First-principles data

a study of an altermagnet's splitting in HSE06 (with r²SCAN's k-mesh correction) predicts that ZnCoGeS4 (space group I-42m, No. 121) has an average altermagnetic spin splitting (HSE06) of 0.103 eV.
r2SCAN gives ReCoOsB2 (space group Imm2, No. 44) a ΔEf of -0.09 eV per atom.